{"formula": "lithium metatantalate (LiTaO3)", "sg": "Cmcm", "case": "(010)-oriented surface, 3.8 Å thick film", "xc": "SCAN", "electron work function [eV]": 5.8}
{"formula": "Ni3ZnAl2(110)", "sg": "P4/mmm", "case": "6.1 Å thick film", "xc": "LDA", "electron work function [eV]": 4.9}
{"formula": "SbSe2", "case": "V_Se^{×} center in a sheet, 48 atoms/cell", "xc": "HISS", "remark": "doubtful: this k-mesh is coarse for a metal", "electron work function [eV]": 5.5}
{"formula": "RuAl3(100)", "sg": "P42/mnm", "case": "9.7 Å thick film", "xc": "TM", "electron work function [eV]": 4.1}